Simulation summary

Compound & Symmetry & Case & Functional & Remark & Result \\
\hline
GaInZnO4 & R3m & As substituting for Ga, ordered structure, +2 charge state, defect concentration 1×10²⁰ cm⁻³, 300 K, RTA, electron-phonon scattering neglected & r2SCAN + T-matrix and Boltzmann transport & this method missed its lab check on dopants that give free carriers; the defect's scattering is probably a little low; the real, disordered material conducts heat much less well & phonon frequency (below which 50% of the heat is carried) 1.6 THz; phonon mean free path (below which 50% of the heat is carried) 220 nm \\
AlTi2C & P63/mmc & 1/3[11-20](0001) slip, glide plane in the 2.28 Å interlayer gap & RPBE on r2SCAN geometries & not checked against measurements & unstable stacking fault energy (relaxed only along the normal) 1335 mJ/m² \\
amorphous SiO2 functionalized with Si-CH3 at 4.1 groups per nm² & - & etch step (*O)2Si(CH3)2 + HF(g) + NH3(g) → (*O)SiF(CH3)2 + *OH + NH3(g) (HF breaking the Si-O back bond, with NH3 as the proton's relay), at the Si atom initially bonded to two O (1.64, 1.65 Å) and two C (1.84, 1.85 Å), 1.64 Å bond cleaved, 1.45 nm² surface cell & HSE06-D3(BJ)//r2SCAN+rVV10 & one patch of a glass that a learned potential made; one site of one small amorphous model & calculated gap of the thin slab with its surface states (before the step) 6.96 eV; highest occupied level of the slab (before the step, relative to vacuum) -7.94 eV; lowest unoccupied level of the slab (before the step, relative to vacuum) -0.98 eV \\
wurtzite GaN with zirconium substituted on 12.5% of cation sites and a compensating cation-vacancy concentration of 4.17% of cation sites & - & unstressed, disorder represented by a single Ga40Zr6N48 quasirandom cell & r2SCAN+rVV10 & - & volume per cation site 23.48 Å³; c/a ratio 1.593; mean internal parameter u 0.3878 \\
Si(100)-(2×1):H with one H on each dimer atom & - & etch step (*Si)2(*SiH)SiF + HF(g) + NH3(g) → (*Si)2SiF2 + *SiH2 + NH3(g) (HF breaking the Si-Si dimer bond, with NH3 as the proton's relay), 1.18 nm² surface cell & r2SCAN+rVV10 & the saddle covers only a later part of the step & lower bound on the transition state's imaginary frequency 202 cm-1 \\
F atom loss from gaseous CoF(CO)2 to form Co(CO)2 & - & - & ωB97M-V//ωB97X-D3(BJ) & not checked against measurements; the double hybrid and the other functionals disagree & bond dissociation energy at 0 K 4.69 eV \\
free-standing (101) slab of polar orthorhombic (Pca21) HfO2 with 8 cation layers & - & top and bottom surfaces each with 1 adsorbed H2O per 36 Å² cell, polar direction c & one-shot HSE06 on r2SCAN+rVV10 orbitals and geometries & the same calculation in r2SCAN+rVV10 missed its lab check; includes the effect of the field from its faces' net charge; it may have no barrier to the lower form; only metastable & energy change from the bare film (per H2O taken up, negative if favorable) -2.345 eV \\
dissociation of adsorbed Al(CH3CH(CH2)CH3)2 into adsorbed Al(CH3CH(CH2)CH3) and CH3CH(CH2)CH3 on Al/Ni-terminated NiAl(110) & - & - & r2SCAN+rVV10//rev-vdW-DF2 & the same calculation in rev-vdW-DF2 missed its lab check; the saddle has no imaginary mode on a rigid slab & activation barrier from the adsorbed reactant 0.39 eV \\
β-Si3N4 & P63/m & N on Si's site, net spin 1 μB at charge +2 and 0 μB at charge +1 & r2SCAN meta-GGA & a lower electronic state was found; other motions may carry the capture; one vibration describes it poorly; one charge would lose its carrier to a band; from an extrapolated curve; such barriers missed their lab check, and real ones can be far lower & Marcus capture barrier (electron capture at charge +2) 2.44 eV \\
bond scission of adsorbed OSiO that gives SiO* and O* on molybdenum (110) & - & - & rev-vdW-DF2 & not checked against measurements & reaction energy (each species adsorbed separately) -0.56 eV \\
adsorbed SiCl2 on Co/Si-terminated CoSi(100) & - & - & r2SCAN+rVV10//rev-vdW-DF2 & the same calculation in rev-vdW-DF2 missed its lab check; the slab's lower magnetic state isn't used & adsorption energy (negative if bound) -2.89 eV; formation energy (against HCl(g), SiH4(g) and H2(g)) -2.81 eV \\
pristine RuAl(110) & - & As atom (bonded to 3 H, and to Ru of the surface) of intact adsorbed AsH3, adsorbed at an areal density of 1.00/nm² & r2SCAN ΔSCF on r2SCAN+rVV10 geometries & its lab check passed, but had no case like this; its calibration, in a metal, may not carry over; at best metastable, as a reacted form is lower & core-level As 3d5/2 binding energy (from the Fermi level, calibrated to one measured line) 42.42 eV \\
Sc-doped monoclinic HfO2 (P21/c) with Sc on 6.25% of cation sites and charge-compensating vacancies on 1.56% of O sites & - & polar-phase (001) in-plane lattice, ε_∥ = -3%, this phase in its lowest-energy epitaxial orientation, single quasirandom Hf30Sc2O63 supercell & r2SCAN+rVV10 & - & effective coordination number of Sc 6.0; mean bond length of Sc 2.092 Å; effective coordination number of Hf 6.6; mean bond length of Hf 2.096 Å; effective coordination number of O 3.4; mean bond length of O 2.096 Å \\
bare Ru(0001) & - & reaction AlMe3 → AlMe2* + Me* (AlMe3 = trimethylaluminium) at a full inhibitor layer of butanethiol (bound by BuSH → C4H9S* + ½ H2; 5.7 per nm²), 1.57 nm² cell & r2SCAN+rVV10 & not checked against measurements; the inhibitors move aside, over an unknown barrier; the top may be a constrained point on the way into the layer & transition-state energy (relative to the separated reactants) 1.33 eV \\
gas-phase ion-pair formation e⁻ + GaMe(Me-amd) → Ga(Me-amd)⁺ + CH3⁻ + e⁻ & - & Me-amd: N,N'-dimethylacetamidinato & ωB97M-V//ωB97X-D3(BJ) & not checked against measurements & thermochemical threshold energy at 0 K 8.51 eV \\
isolated neutral He–Ru diatomic system & - & pair energy minus the sum of the isolated-atom energies, lowest state found & scalar-relativistic PBE0 & not checked against measurements & interaction energy (2.2 Å apart) 0.295 eV; interaction energy (2.4 Å apart) 0.185 eV; interaction energy (2.6 Å apart) 0.115 eV; interaction energy (2.8 Å apart) 0.070 eV; interaction energy (3 Å apart) 0.041 eV \\
gas-phase dissociation InMe2(SiMe3) → InMe2 + SiMe3 & - & - & ωB97M-V//ωB97X-D3(BJ) & not checked against measurements & bond dissociation energy at 0 K 2.71 eV \\
substitutional F at the O site in a-InGaZnO with In:Ga:Zn = 10:1:1 & - & O site, host d(O–In) = 2.09, 2.15, 2.26, 2.42 Å, E_F = E_CBM, μ = ½E(F2) and ½E(O2) & r2SCAN meta-GGA & a learned potential made the glass; not checked against measurements; one site in one model; in a larger cell the conduction band may take its electrons & formation energy (charge -1) 1.22 eV \\
Cu (111), bare & - & tetrakis(dimethylamido)hafnium adsorbed on a full inhibitor layer of 3-hexyne (bound by hexyne → C6H9* + ½ H2; 2.7 per nm²), 1.48 nm² supercell & rev-vdW-DF2//r2SCAN+rVV10 & not checked against measurements & molecular adsorption energy (negative if bound) -0.56 eV \\
a parallel bilayer of MoSe2 midway between AbA BcB and AbA CaC stacking & - & at +2% biaxial strain, sites lettered from the bottom, anions in capitals & rev-vdW-DF2 & not checked against measurements; sensitive to the choice of valence shells & energy relative to AbA BcB stacking 19.08 meV per unit cell; interlayer spacing between the facing atomic planes 3.243 Å \\
the gas-phase ligand exchange TaCl5 + SiH3N(CH3)2 → Ta(N(CH3)2)Cl4 + SiH3Cl & - & - & PW6B95-D3(BJ)//ωB97X-D3(BJ) & not checked against measurements & activation enthalpy at 298 K (from separated reactants, singlet path) 3.8 kJ/mol \\
amorphous indium gallium zinc oxide with an atomic ratio of In:Ga:Zn = 3:1:2 & - & O atom (bonded to 1 In, 1 Ga and 1 Zn; to 1 In, 1 Ga and 2 Zn without the defect; 1.80 Å from the defect) at interstitial H (charge +1; as a hydroxyl; nearest metals In at 2.6 Å, In at 2.7 Å, In at 2.7 Å, Zn at 2.9 Å and Ga at 3.0 Å) & LAK on r2SCAN geometries & such values missed their lab check; a learned potential made the glass; the structure isn't a minimum in HSE06 & quadrupole coupling C_Q of ¹⁷O 3.77 MHz \\
Σ29 (423)[11-2] symmetric tilt grain boundary in diamond-cubic C & - & - & DFT (PBEsol) & from thin grains and few k-points, so it can be tenths of an eV off & highest occupied level relative to the bulk valence band maximum -0.19 eV; lowest empty level relative to the bulk conduction band minimum 0.04 eV \\
Si3Ge:Te (P-4m2, 12.5% of Ge sites, [Te] = 1.5×10²¹ cm⁻³) & - & ordered alloy, neutral dopants in a periodic supercell, undoped r2SCAN lattice parameters, without SOC & r2SCAN meta-GGA & the same calculation in HSE06 missed its lab check; the Fermi level is uncertain; the sampled k-points may miss some valleys & Fermi level above the valence band edge 1.080 eV \\
α-GaN & - & defect pair of Sn substituting for Ga and the N self-interstitial, charge 0, atom: N with 1 N at 1.57 Å, 2 Ga at 1.83 to 2.00 Å and 1 Sn at 2.08 Å, part of the defect & r2SCAN ΔSCF & such values missed their lab check & core-level N 1s binding-energy shift (relative to the perfect crystal) -0.35 eV; initial-state part of the N 1s shift (relative to the perfect crystal) -0.47 eV; final-state (screening) part of the N 1s shift (relative to the perfect crystal) 0.12 eV \\
dissociation of adsorbed SiF3 into adsorbed SiF2 and an adsorbed F atom on Si-terminated MnP-type RhSi(011) (axes b < a < c) & - & - & rev-vdW-DF2 & this method missed its lab check & activation barrier from the adsorbed reactant 0.11 eV \\
alpha-Al2O3 & R-3c & vacant Al site, total spin moment of 2 μB in the +1 charge state and 3 μB in the 0 charge state, with a metastable structure in the +1 charge state & DD-r2SCAN & may be a broken-symmetry spin state; the spin is unsure & transition level above valence band (+1/0) 2.03 eV; transition level below conduction band (+1/0) 8.12 eV \\
the aqueous cleavage of the Ga-P bond of Ga(OH)2(H2O)-PH2 (a cluster model of GaP) by water (helped by NH3) & - & 3 further explicit waters, etchant at 1 mol/L, hydrolysis & ωB97M-V/C-PCM//B3LYP-D4 & this method missed its lab check; the metal has fewer neighbors than in many solids, so may react far more easily than its film; the metal may hold too few waters; ωB97M-V's barriers on metals are below measured ones & Gibbs energy barrier at 25 °C (largest rise from the reactants or any minimum reached first) 90.3 kJ/mol; log10 of the Eyring rate per bond in s⁻¹ (25 °C, 1 mol/L of etchant) -3.0 \\
CSL Σ3 asymmetric tilt grain boundary (7 7 -11)/(-5 -5 13), common axis [1-10], in fcc aluminum & - & - & r2SCAN meta-GGA & not checked against measurements & work of separation 1.64 J/m² \\
SnF4(001) & - & ligand transfer F* + BCl3 → Cl* + BFCl2, which hands Cl to a top Sn atom (originally bonded to 6 F), 1.65 nm² cell & transition-state theory on ωB97M-V//r2SCAN+rVV10 & r2SCAN+rVV10 missed its lab check on barriers & log10 of the rate of crossing the barrier in s⁻¹ (from the gas at 1 Torr, per free site, 150 °C) -2.4; log10 of the rate of crossing the barrier in s⁻¹ (from the gas at 1 Torr, per free site, 250 °C) -1.8; log10 of the rate of crossing the barrier in s⁻¹ (from the gas at 1 Torr, per free site, 350 °C) -1.4; log10 of the rate constant of crossing the barrier in s⁻¹ (from the adsorbed state, 150 °C) 5.6; log10 of the rate constant of crossing the barrier in s⁻¹ (from the adsorbed state, 250 °C) 6.7; log10 of the rate constant of crossing the barrier in s⁻¹ (from the adsorbed state, 350 °C) 7.4 \\
amorphous In-Zn mixed oxide with a molar In-to-Zn ratio of 2:1 & - & Zn atom (neighbours O at 1.93, 2.01, 2.03, 2.11 and 2.38 Å; H at 1.89 Å; nearest metal Zn at 2.76 Å; 1.89 Å from the defect) at interstitial H (charge 0; as H on metal; nearest metals Zn at 1.8 Å, Zn at 1.9 Å, Zn at 2.4 Å, In at 2.6 Å and In at 2.9 Å) & LAK on r2SCAN geometries & a learned potential made the glass; the structure isn't a minimum in HSE06; the isotropic part lacks core polarization; this form is never the stable one in HSE06 & isotropic ⁶⁷Zn hyperfine coupling -32.1 MHz; principal ⁶⁷Zn hyperfine value (smallest in size) -21.2 MHz; principal ⁶⁷Zn hyperfine value (middle in size) -30.8 MHz; principal ⁶⁷Zn hyperfine value (largest in size) -44.2 MHz \\
a free-standing (011) film of 8 cation layers cut from monoclinic (P21/c) Hf0.5Zr0.5O2 & - & Hf and Zr in alternate planes, 2×1 cell, bare & one-shot HSE06 on r2SCAN+rVV10 orbitals and geometries & this method missed its lab check; the k-mesh can miss a band edge & ionisation energy (from the bulk band edge, mean of both faces) 7.04 eV \\